Simulation summary

optB88-vdW//rev-vdW-DF2 gives (CH3)3CNH2* dissociation to CH3C(CH2)(CH3)NH2* and H* on Ru(0001) with 1.9 preadsorbed methylcyclopentadienyl groups per nm² (in-plane cell area 1.59 nm²) (remark: the same calculation in rev-vdW-DF2 missed its lab check on clean surfaces' barriers; the clean surface's cell may differ in width) a change in transition-state energy from the clean surface, with both energies relative to the gas of 0.38 eV.